{"compound": "Cs2MnCl4Br2", "space_group": "I4/mmm, No. 139", "method": "DFT (PBEsol)", "bulk modulus [GPa]": 11}
{"compound": "AcZn2PAsN3", "space_group": "Cm", "method": "PET-OMat-S (machine-learned potential)", "bulk modulus [GPa]": 68}
{"compound": "Na2GeCl4", "space_group": "Cmmm, No. 65", "method": "HISS", "bulk modulus [GPa]": 17}
{"compound": "SrY2O4", "space_group": "Cmcm", "method": "PET-OMAD-S+D3(BJ) (machine-learned potential)", "bulk modulus [GPa]": 129}